First-principles data

r2SCAN meta-GGA predicts that Cs2Li2ThO4 (C2/m) has a calculated band gap of 4.0 eV.

N12 predicts that ordered Cd0.6Hg0.4Te (R3m, rhombohedral) has a calculated band gap of 0.0 eV.

SCAN+rVV10 predicts that HfZrN2O (I4mm, tetragonal) (remark: doubtful) has a hole mass (harmonic mean over directions) of 0.591 m_e.

r2SCAN meta-GGA predicts that Au3Ag4 (Immm, orthorhombic) has a density of states within about 0.2 eV of the Fermi level of 0.227 states/eV per atom.